Calculated properties

compound; space group; functional; volume [Å³/atom]
orthorhombic MnPdPt2Ni4; Pmm2, no. 25; DFT-PBE; 13.1